Within PBEsol, a film with its surfaces parallel to the (100) planes of AlAgO2 (t ≈ 11 Å, outermost Ag atoms replaced with Au) is found to have an E_vac − E_CBM of 4.44 eV.

Within PBEsol, a GaSc3Y2N6(100) slab (No. 12) (d_slab = 6.9 Å) is found to have an E_vac − E_CBM of 2.36 eV.

Within PBEsol, an Al3Ga2N5(010) slab (No. 12) (d_slab = 8.2 Å) is found to have an E_vac − E_CBM of 2.88 eV.

Within r²SCAN+rVV10, a two-dimensional structure of MnCa2I6 (No. 162) (2-layer-thick film) is found to have an E_vac − E_CBM of 3.47 eV.

Within r²SCAN, a HfMgAs2(11-20) slab (No. 166) (d_slab = 7.6 Å) is found to have an E_vac − E_CBM of 4.09 eV.

A (001) film of CsLiPbSe2 (about 10 Å thick (on the ordered crystal's own axes), with Tl for the outermost Cs) was studied in HSE06, where its E_vac − E_CBM equals 3.41 eV.

Within TASK, a sheet of SbSeCl (P3m1) (1 layer) (remark: doubtful) is found to have an E_vac − E_CBM of 3.81 eV.

Within r²SCAN+D3(BJ), Se_I (next to 1 Bi, 4 I, 4 O and 4 Y) in a sheet of BiYO2I2 (1/8 substitution) (remark: doubtful) is found to have an E_vac − E_CBM of 6.27 eV.

A two-dimensional structure of ZrTeS4 was studied in r²SCAN+D3(BJ)-ATM, where its E_vac − E_CBM equals 4.79 eV.

Within HSE06, a TlSbF6(100) slab (No. 12) (d_slab = 15.3 Å) is found to have an E_vac − E_CBM of 3.87 eV.

Within HSE06, the (11-20) surface of Ca2Cu2PAs (P-6m2) (6.1 Å film) is found to have an E_vac − E_CBM of 3.40 eV.

Within r²SCAN, a ZnHgS2(11-20) slab (No. 160) (d_slab = 5.9 Å) is found to have an E_vac − E_CBM of 4.17 eV.